2H-Au (0001), 21.9 Å thick / PBEsol / specific surface energy 1.0 J m-2; vs measured: Au (Fm-3m): mean surface energy = 1.37 J/m² (measurement temperature uncertain)
monoclinic CdMnTe2 (Cm), neutral Te vacancy (next to 1 Cd and 3 Mn), supercell size: 32 atoms / r2SCAN / total magnetization of the cell 0.000 μ_B / largest single-site spin moment (m_max) 4.401 μ_B
Heusler MnCo2Sb (Fm-3m) / r2SCAN+rVV10 / total magnetic moment per atom 1.5 μB/atom
rhombohedral InBP2 (R3m) / RPBE / V/N 19 Å3/atom
monoclinic Hf5ZrTiN7 (Cm), neutral N vacancy (site 7 of 7), supercell size: 42 atoms / r2SCAN / near-Fermi-level density of states (DOS, window half-width ≈ 0.4 eV) 0.323 states/eV per atom
Au3Ag (C2/m) / PBEsol / near-Fermi-level density of states (DOS, window half-width ≈ 0.2 eV) 0.255 states/eV per atom / average electron speed at the Fermi level 11.92 10⁵ m/s
InGaP2 (P3m1), neutral P-on-In antisite, 36-atom cell, from the pure elements / WC (remark: doubtful: it includes the strain energy of another functional's geometry) / defect formation enthalpy ΔHf 1.8 eV
monoclinic Sr2HfZrS4O2 (C2/m) / MACE-MPA-0 (machine-learned potential) / E_f -2.3 eV/atom
monoclinic K2Ag4Cl4IBr (Pm) / PBEsol / orientationally averaged effective hole mass (harmonic average) 3.276 m₀ / max. Γ phonon freq. (computed cell) 225.9 cm^-1
fluorite-type CoSi2 (111), 9.2 Å thick / r2SCAN / near-Fermi-level density of states (DOS, window half-width ≈ 0.2 eV) 0.662 states/eV per atom
NiAl5 (C2/m), (100) surface, 6.7 Å film / PET-OMat-S (machine-learned potential) / specific surface energy 0.8 J m-2
rhombohedral ordered In0.5Ga0.5N (11-20) (R3m), 6.8 Å thick / r2SCAN / ionization energy 5.6 eV